Task: estimate the HSE result for manganese substituting for germanium (MnGe) in rutile germania (charge -1, spin 2, about D2h symmetry, nucleus: Ge with 6 O at 1.85 to 1.93 Å, 2.86 Å from the atom with the most spin, mean of 2 alike).
Answer: ⁷³Ge quadrupolar coupling constant -22.8 MHz, asymmetry parameter of the electric-field-gradient (EFG) tensor 0.63, Voronoi spin population of the atom 0.005 electrons, spin-up minus spin-down s occupation in the atom's PAW sphere 0.005 electrons and site-projected net spin of p character (PAW sphere) 0.002 electrons

Task: estimate the HSE result for the germanium–carbon complex (GeAl–CAl) in sapphire (aluminum oxide) (charge +1, spin 1/2, about C3 symmetry, nucleus: Ge with 6 O at 1.85 to 1.93 Å, part of the defect, 3.6 Å from the atom with the most spin).
Answer: ⁷³Ge quadrupolar coupling constant -6.80 MHz, asymmetry parameter of the electric-field-gradient (EFG) tensor 0.00 and Voronoi spin population of the atom 0.000 electrons